## Hf2AsP in R3m, neutral As vacancy, 52-atom cell, from the pure elements
DFT (r2SCAN) results
ΔE_f: 4.01 eV

## La5Y3Sb8 in R-3m, Hf_Y, 1 in 6
DFT (r2SCAN) results
energy of substitution: 1.85 eV

## ordered Cd0.4Zn0.6S0.4Se0.6 in Imm2
DFT (PBEsol) results
m_e*: 0.10 mₑ

## Cd5HgS2Te4 in P3m1, As substituting for Te (site 4 of 4), 1 in 12
PBEsol+D3(BJ) results
remark: doubtful: it includes the strain energy of another functional's geometry
energy of substitution: 0.91 eV

## stannite Cu2ZnGeTe4, Sn_Ge, 1 in 4
DFT-LDA results
energy of substitution: -0.24 eV

## rock-salt InTe, Cu_In, 1 in 16
hybrid DFT (HSE06) results
remark: doubtful
energy of substitution: 0.43 eV

## Ba2Au4AlGe3 in P-4m2, Ba_i^×, 30-atom cell, from the pure elements
AM05 results
remark: doubtful: it includes the strain energy of another functional's geometry
ΔE_f: 2.47 eV

## V4Al5 in I4/mmm
PET-OMat-S (machine-learned potential) results
compression modulus: 129 GPa

## ZrCo2Ni4 in I4/mmm, (101) surface plane, 11.0 Å film
DFT (PBEsol) results
average nearest-neighbour interatomic distance: 2.361 Å
slab thickness between the outermost nuclei: 9.441 Å
min. internuclear distance: 2.278 Å

## K2NaRhH6 in P-3m1, V_H^×, 30-atom cell
Hartree-Fock results
total magnetic moment per cell: 1 μ_B
max. atomic spin moment m_s: 0.352 μ_B

## TiTaMo4 in Cmmm, (010) surface, 14.3 Å film
hybrid DFT (HSE06) results
remark: doubtful: it includes the strain energy of another functional's geometry
surface formation energy: 4.36 J/m2

## Ca2PtAu in Fm-3m, Zr substituting for Ca, 1 in 16
r2SCAN+SOC results
mean density of states in a window of roughly ±0.4 eV centred on E_F: 0.480 states/eV per atom